Computed values

monolayer InSe on Re(0001) by r2SCAN+rVV10 with HSE06 band edges (remark: the sheet didn't stay whole; this method failed a lab check: a barrier's change between two contacts, against spectra) -> Ec − EF at the interface 0.738 eV, EF − Ev at the interface 1.674 eV